{"compound": "molybdenum boride Mo₂B₃", "space_group": "Cmcm, orthorhombic", "method": "r2SCAN", "σ_abs/V for a small spherical nanoparticle in water at λ = 400–700 nm [μm²/μm³]": 15, "σ_abs/V for a small spherical nanoparticle in water at λ = 700–1350 nm [μm²/μm³]": 3.0}
{"compound": "CaNb2Ga4", "space_group": "I4/mmm", "method": "r2SCAN", "σ_abs/V for a small spherical nanoparticle in water at λ = 400–700 nm [μm²/μm³]": 13, "σ_abs/V for a small spherical nanoparticle in water at λ = 700–1350 nm [μm²/μm³]": 6.9}
{"compound": "Nb-Rh-Pd compound NbRhPd₂", "space_group": "P4/mmm, tetragonal", "method": "r2SCAN", "σ_abs/V for a small spherical nanoparticle in water at λ = 400–700 nm [μm²/μm³]": 6.6, "σ_abs/V for a small spherical nanoparticle in water at λ = 700–1350 nm [μm²/μm³]": 1.9}
{"compound": "Sr2Pt4Zn3Ge", "space_group": "P-4m2", "method": "r2SCAN", "σ_abs/V for a small spherical nanoparticle in water at λ = 400–700 nm [μm²/μm³]": 23, "σ_abs/V for a small spherical nanoparticle in water at λ = 700–1350 nm [μm²/μm³]": 4.8}